First-principles data

amorphous Si2N2O with 1.7 NH2, 3.4 OH and 3.4 NH per nm², band of the antisymmetric Si-N stretch of NH bonded to two Si (mixed with the Si-O stretch of OH bonded to Si; 2 modes per cell), 1.2 nm² cell by DFT (PBEsol) (remark: not checked against measurements; one small patch, and a learned potential made the glass) -> infrared intensity (per cell, field normal to the surface) 53 km/mol
aminated monoclinic HfO2(001), with 3.8 bridging NH2 and 3.8 bridging OH per nm², band of the rock of NH2 bonded to two Hf (4 modes per cell), 1.1 nm² per periodic cell by r²SCAN+rVV10 (remark: not checked against measurements) -> infrared intensity (per cell, field normal to the surface) 0.9 km/mol
H-terminated Si(111) (one H per surface Si atom), band of the symmetric Hf-Cl stretch of Cl bonded to Hf (one mode per cell) at the reacting site after the step Si-H* + HfCl4 → Si-HfCl3* + HCl, 1.2 nm² per periodic cell by r²SCAN+rVV10 (remark: not checked against measurements; this method's intensities are noisy on Si and Ge, and weak ones by twofold or more; the product may have lower forms) -> infrared intensity (per cell, field normal to the surface) 13 km/mol
β-Si3N4(0001) with 6.0 NH2 and 6.0 NH per nm², band of the rock of NH2 bonded to Si (2 modes per cell) at the reacting site before the step N-H* + SiMe2(NMe2)2 → N-SiMe(NMe2)2* + CH4, 1.5 nm² cell by DFT (PBEsol) (remark: not checked against measurements; less sure, as it couples to atoms that were held; rough, from few k-points) -> infrared intensity (per cell, summed over both in-plane directions) 290 km/mol
hydroxylated α-cristobalite SiO2(101) (single silanols, 4.9 OH/nm²), band of the Si-O stretch of OH bonded to Hf and Si (mixed with the motion of the slab's own bonds; one mode per cell) at the reacting site before the step O-HfCl3* + N2H4 → O-HfCl2(NHNH2)* + HCl (earlier: HfCl4 binds at O-H and loses Cl as HCl), 1.6 nm² per periodic cell by r²SCAN+rVV10 (remark: not checked against measurements; less sure, as it couples to atoms that were held) -> infrared intensity (per cell, field normal to the surface) 40 km/mol
hydroxylated α-Al2O3(0001), with 15.3 bridging OH per nm², band of the O-H stretch of hydrogen-bonded OH bonded to two Al (the highest in wavenumber of 4 such; one mode per cell) at the reacting site before the step O-H* + O-MoF5* → (O)2MoF4* + HF (earlier: MoF6 binds at O-H and loses F as HF), 1.4 nm² cell by DFT (PBEsol) (remark: not checked against measurements; rough, from few k-points) -> infrared intensity (per cell, summed over both in-plane directions) 90 km/mol
AlN(10-10) with 1 ML NH2 atop surface Al and 1 ML H atop surface N (one per site), band of the N-C stretch of CH3 bonded to N (mixed with the N-C stretch of CH2 bonded to C and N; skeletal bend at Hf bonded to five N; the highest in wavenumber of 3 such; one mode per cell) at the reacting site after the step N-H* + Hf(NEtMe)4 → N-Hf(NEtMe)3* + HNEtMe, 0.9 nm² per periodic cell by DFT (PBEsol) (remark: not checked against measurements; the product may have lower forms; rough, from few k-points) -> infrared intensity (per cell, summed over both in-plane directions) 74 km/mol
dimerized Ge(100)-(2×1) slab with one Ge–OH and one Ge–H bond per dimer (all Ge–OH on the same side of the row), band of the bend of OH bonded to Ge (3 modes per cell) at the reacting site before the step O-H* + MoO2Cl2 → O-MoO2Cl* + HCl, 1.3 nm² per periodic cell by rev-vdW-DF2 (remark: not checked against measurements) -> infrared intensity (per cell, field normal to the surface) 92 km/mol
(-111) facet of monoclinic ZrO2 hydroxylated to 4.5 bridging OH sites per nm², band of the antisymmetric C-H stretch of CH3 bonded to Si (6 modes per cell) at the reacting site after the step O-H* + SiMe3(NMe2) → O-SiMe3* + HNMe2, 1.3 nm² per periodic cell by rev-vdW-DF2 (remark: not checked against measurements; the product may have lower forms) -> infrared intensity (per cell, field normal to the surface) 20 km/mol
OH-covered β-Ga2O3(010) with 5.8 terminal OH nm⁻² and 5.8 bridging OH nm⁻², band of the bend of OH bonded to two Ga (the 3rd highest in wavenumber of 6 such; 2 modes per cell), 1.4 nm² per periodic cell by DFT (PBEsol) (remark: not checked against measurements) -> infrared intensity (per cell, field normal to the surface) 24 km/mol